Computed values

Q: What does DFT (r2SCAN) give for lead at the Σ5 (310)[001] symmetric tilt grain boundary in bcc molybdenum (Mo-site substitution at the loosest site, GB area per solute 0.78 nm²) (remark: this method missed its lab check)?
A: The segregation energy from a substitutional site in bulk Mo (negative if bound) is -1.07 eV.